Computed values

## thallic oxide (space group No. 70)
r2SCAN results
mass density: 9.53 g/cc
E_hull (compound itself excluded from the hull): 148 meV per atom
cohesive energy: 3.17 eV per atom
expt.: Tl2O3 (Ia-3): density 10.19 g/cm³ (288 to 298 K, black form), cohesive energy 3.12 eV per atom (heats of formation)

## Na2Ta3W6H10 (space group I4/mmm)
r2SCAN results
E_f: -0.04 eV per atom

## wurtzite manganese selenide
r2SCAN results
site magnetic moment (max.): 4.26 μB
μ_0M: 0.00 T
energy advantage of parallel spin alignment over the best alternative arrangement: -123 meV per magnetic atom

## lithium aluminum disulfide (space group No. 33), start: r²SCAN
GW (G₀W₀@r2SCAN) results
calculated band-gap energy: 6.29 eV